Simulation summary

| formula | symmetry | case | method | result |
|---|---|---|---|---|
| FeIr2Pd | R-3m | (11-20) surface, 4.0 Å film | PBEsol | magnetization M 0.67 Bohr magnetons per atom |
| Hg1 Mg2 Se4 Zn1 | I-42m | - | PET-OMat-S (machine-learned potential) | K0 47 GPa |